Calculated properties

Calculations on Ba$_{2}$SnSb$_{3}$ (100) (Pnma) with r2SCAN+rVV10 yield a work function φ of 3.69 eV. With HSE, we obtain for MgP$_{2}$O$_{6}$ (C2/c) a calculated bandgap of 7.89 eV. Calculations on a neutral O vacancy in K3NaW2O8 (C2/c) with r²SCAN yield a change in total cell magnetization due to one vacancy of 0.00 μ_B. Calculations on Sr$_{2}$Cu$_{2}$HfSe$_{5}$ (31$\bar{1}$) (C2/m) with r2SCAN+rVV10 yield a surface energy σ of 0.52 J/m2.